DFT results

clean (100) surface of MgO, surface Mg atom (bonded to 5 O, and to N of the adsorbate; level with the adsorbate-free surface's top heavy atom) beside intact adsorbed aniline, adsorption density 0.71 nm⁻²
functional: r2SCAN on r2SCAN+rVV10 geometries
Bader charge of Mg (ground state): 1.68 e
Bader charge of Mg (with the core hole, counting its charge): 2.27 e

single Mg atom inserted into an amorphous SiN:H network with 20 at.% H, total cell charge 0, mean over cells of the lowest-energy site
functional: r²SCAN
remark: the glass is a bond-switching model; the guest binds to a flaw of the glass in some cells
Bader charge of Mg: 1.73 e
net spin moment: 0 μB

InAs (No. 216), magnesium on an indium site at a coherent twin boundary (CTB) on (111), ortho-twin, in the -1 charge state
functional: r²SCAN
Bader charge of Mg (on the site nearest the fault plane): 1.60 e
distance from Mg to its nearest atom (on the site nearest the fault plane): 2.601 Å
Bader charge of Mg (far from the fault): 1.60 e
distance from Mg to its nearest atom (far from the fault): 2.599 Å

lone magnesium adatom on suspended monolayer graphene with a single C vacancy whose 3 bordering atoms are all nitrogen substitutionals, adsorbed state, relaxed
functional: r2SCAN+rVV10
Bader charge of Mg: 1.26 e
Hirshfeld moment of Mg: 0.51 μB
net spin moment: 0.78 μB
shortest Mg-N distance: 1.99 Å